Simulation summary

r2SCAN predicts that a chlorine interstitial defect in WC (tungsten monocarbide) [P-6m2, no. 187] (other low-energy position, Cl in place of a host C pushed off-site, Cl neighbors W ×6 and C ×9, Cl offset 0.05 Å from the nearest regular C lattice site) has a shortest Cl-W interatomic distance of 2.33 Å and a shortest Cl-C interatomic distance of 2.86 Å.